DFT (r2SCAN) run on Σ3 (111)[1-10] symmetric tilt grain boundary in fluorite NiSi2, loaded in tension along the interface normal at 0 K, lateral lattice parameters held fixed, 30-site bicrystal, 3.8 Å narrowest in-plane repeat, 16 Å between GBs (remark: not checked against measurements) finished: change in the ideal tensile strength from the perfect crystal's (that being pulled the same way in its smallest cell) = -50.8 %